First-principles data

| Compound | Space group | Theory | Remark | Mixing enthalpy with respect to Immm NaIn<sub>2</sub>I<sub>3</sub> and Immm NaIn<sub>2</sub>Cl<sub>3</sub> [meV per atom] |
|---|---|---|---|---|
| Cl3 I3 In4 Na2 | C2, monoclinic | r²SCAN | doubtful: the cell and its end members may not have kept one structure | -11.90 |